Crystal  Space group  Case  Method  Result
AlGaN2  P3m1  +1.2% uniaxial strain along [11-20]  HSE06 hybrid DFT  lattice constant a 3.131 Å; lattice constant c 15.32 Å; density 4.738 g/cm³; mean distance to the nearest neighbour 1.907 Å; shortest distance from Ga to its first shell of neighbours 1.928 Å; longest distance from Ga to its first shell of neighbours 1.957 Å
Co2Sn3  No. 194  -  r2SCAN meta-GGA  lattice constant a 4.090 Å; lattice constant c 12.65 Å; density 8.588 g/cm³; mean distance to the nearest neighbour 2.554 Å; shortest distance from Sn to another atom 2.579 Å